First-principles data

| formula | system | theory | remark | ground-state IAO charge of Al [e] |
|---|---|---|---|---|
| Al2O3 on (0001)-oriented SiC (4H polytype) | Al atom (bonded to 3 O at 1.83 to 1.84 Å and 1 Al at 2.74 Å; 1.6 Å from the defect's centre; 4.3 Å into the amorphous Al2O3 from the interface at the Si face (0001) of 4H-SiC) at an O vacancy (charge 0; 2.9 Å into the amorphous Al2O3 from the interface at the Si face (0001) of 4H-SiC) in a stack | hybrid DFT (HSE06) | one small model of the interface | 0.85 |